In the lab, Dy1 Tl1 (Pm-3m) shows a = 3.743 Å (CsCl type, X-ray diffraction). At the GGA-PBEsol level, cubic Dy1 Tl1 (space group #221) shows an a-axis lattice constant of 3.772 angstrom.
According to r²SCAN, tetragonal manganese gallate (space group #82) has an a-axis lattice constant of 4.730 angstrom and a cell length c of 8.440 angstrom.
According to GGA-PBEsol, Li3PrSb2 (space group P-3m1) has an a-axis lattice constant of 4.546 angstrom, a cell length c of 7.238 angstrom, a crystallographic density Dx of 5.194 g/cm³, an avg. NN distance rNN of 2.821 angstrom and a shortest interatomic contact of 2.724 angstrom.
According to GGA-PBEsol, Sc substituting for Hf (3-fold site) in Cr2Hf2C3 (space group R3m) (12.5% Sc) (remark: doubtful) has an a-axis lattice constant of 3.143 angstrom, a cell length c of 27.61 angstrom, a ⟨dNN⟩ (dopant site, 3-fold coordination) of 2.237 angstrom and a per-atom volume change ΔV/V0 of 0.088 %.
According to GGA-PBEsol, Ga substituting for Ge in MnGe2 (space group I4/mcm) (1 in 16) has an a-axis lattice constant of 5.861 angstrom, a cell length c of 4.938 angstrom, a ⟨dNN⟩ (dopant site, 15-fold coordination) of 2.888 angstrom and a per-atom volume change ΔV/V0 of 0.313 %.
At the HSE level, rhombohedral Al1 B3 N4 (space group #160) shows an a-axis lattice constant of 2.690 angstrom, a cell length c of 26.52 angstrom, a crystallographic density Dx of 3.462 g/cm³, an avg. NN distance rNN of 1.572 angstrom and a shortest interatomic contact of 1.522 angstrom.
At the r²SCAN level, Co substituting for Pt (site 1 of 2) in CrPt3 (space group I4/mmm) (1 in 24) shows an a-axis lattice constant of 3.878 angstrom, a cell length c of 7.834 angstrom, a ⟨dNN⟩ (dopant site, 12-fold coordination) of 2.714 angstrom and a per-atom volume change ΔV/V0 of -0.611 %.
At the GGA-PBEsol level, Sb substituting for Zr in Zr2Si (space group I4/mcm) (1 in 16) shows an a-axis lattice constant of 6.574 angstrom, a cell length c of 5.242 angstrom, a ⟨dNN⟩ (dopant site, 15-fold coordination) of 3.218 angstrom and a per-atom volume change ΔV/V0 of 0.128 %.
At the r²SCAN+D3(BJ) level, a Bi_S center in trigonal S1 Se3 Sn1 Ta1 (space group #156) (1 out of 4) shows an a-axis lattice constant of 3.651 angstrom, a cell length c of 12.49 angstrom, a ⟨dNN⟩ (dopant site, 3-fold coordination) of 2.932 angstrom and a per-atom volume change ΔV/V0 of 2.671 %.
At the GGA-PBEsol level, a Hf_Ti center in cubic Al2 N1 Ti6 (space group #225) (1 out of 24) shows an a-axis lattice constant of 8.130 angstrom, a ⟨dNN⟩ at the dopant site of 2.188 angstrom and a per-atom volume change ΔV/V0 of 0.983 %.
At the r²SCAN+D3(BJ) level, Cl substituting for I (site 2 of 5) in CdI2 (space group P-3m1) (1 in 30) shows an a-axis lattice constant of 4.242 angstrom, a cell length c of 34.55 angstrom, a ⟨dNN⟩ (dopant site, 3-fold coordination) of 2.729 angstrom and a per-atom volume change ΔV/V0 of -0.818 %.
At the r²SCAN level, rhombohedral Ag1 Pt3 (space group #166) shows an a-axis lattice constant of 5.612 angstrom, a cell length c of 6.887 angstrom, a crystallographic density Dx of 18.38 g/cm³, an avg. NN distance rNN of 2.806 angstrom and a mean nearest-neighbour (NN) distance of silver for a coordination number of 12 of 2.808 angstrom.
At the GGA-PBEsol level, vanadium on a lattice site in nickel (1 out of 27) shows an a-axis lattice constant of 3.468 angstrom, a ⟨dNN⟩ (dopant site, 12-fold coordination) of 2.443 angstrom and a per-atom volume change ΔV/V0 of 0.344 %.
At the r²SCAN level, Pt2AgGa2 (space group P4/mbm) shows an a-axis lattice constant of 7.476 angstrom, a cell length c of 2.819 angstrom, a crystallographic density Dx of 13.44 g/cm³, an avg. NN distance rNN of 2.609 angstrom and a shortest interatomic contact of 2.557 angstrom.
According to r²SCAN, an In_P center in tetragonal Cu1 N2 P1 (space group #122) (1 out of 8) has an a-axis lattice constant of 4.489 angstrom, a cell length c of 7.943 angstrom, a ⟨dNN⟩ (dopant site, 4-fold coordination) of 2.067 angstrom and a per-atom volume change ΔV/V0 of 4.579 %.
According to r²SCAN, a Se_N center in rhombohedral C4 N1 Nb5 (space group #166) (1 out of 4) has an a-axis lattice constant of 3.184 angstrom, a cell length c of 39.48 angstrom, a ⟨dNN⟩ (dopant site, 6-fold coordination) of 2.553 angstrom and a per-atom volume change ΔV/V0 of 3.458 %.
According to r²SCAN, monoclinic Al5 P1 Ru6 (space group #12) has an a-axis lattice constant of 7.262 angstrom, a lattice parameter b of 12.55 angstrom and a cell length c of 4.184 angstrom.
At the r²SCAN level, Pd substituting for Ni (next to 8 Au and 4 Ni) in Ni3Au5 (space group Cmmm) (1 in 12) shows an a-axis lattice constant of 7.524 angstrom, a lattice parameter b of 8.088 angstrom, a cell length c of 3.994 angstrom, a ⟨dNN⟩ (dopant site, 12-fold coordination) of 2.787 angstrom and a per-atom volume change ΔV/V0 of 1.283 %.
At the r²SCAN level, a S_P center in tetragonal P2 Pd7 Sn1 Te2 (space group #139) (doped with 25% sulfur) shows an a-axis lattice constant of 3.955 angstrom, a cell length c of 28.58 angstrom, a ⟨dNN⟩ (dopant site, 5-fold coordination) of 2.390 angstrom and a per-atom volume change ΔV/V0 of 0.198 %.
At the r²SCAN+D3(BJ) level, a Sb_S center (next to 3 Ta) in trigonal Hf1 S2 Ta1 Te2 (space group #156) (1 out of 8) shows an a-axis lattice constant of 3.673 angstrom, a cell length c of 12.88 angstrom, a ⟨dNN⟩ (dopant site, 3-fold coordination) of 2.792 angstrom and a per-atom volume change ΔV/V0 of 1.808 %.
At the r²SCAN+D3(BJ) level, a P_S center (site 1 of 7) in triclinic Mo2 S7 Se1 V2 (space group #1) (1 out of 14) shows an a-axis lattice constant of 3.205 angstrom, a lattice parameter b of 5.567 angstrom, a cell length c of 12.43 angstrom, a ⟨dNN⟩ (dopant site, 3-fold coordination) of 2.295 angstrom and a per-atom volume change ΔV/V0 of 0.700 %.
At the r²SCAN+rVV10 level, TiPdTe4 (space group P-3m1) shows an a-axis lattice constant of 3.932 angstrom and a cell length c of 11.88 angstrom.
At the r²SCAN level, tetragonal Au1 Pt12 Sb3 (space group #123) shows an a-axis lattice constant of 4.031 angstrom and a cell length c of 16.22 angstrom.
At the GGA-PBEsol level, Mg substituting for Mn in MoMnCo2 (space group P4/mmm) (1 in 8) shows an a-axis lattice constant of 3.582 angstrom, a cell length c of 3.580 angstrom, a ⟨dNN⟩ (dopant site, 12-fold coordination) of 2.601 angstrom and a per-atom volume change ΔV/V0 of 1.313 %.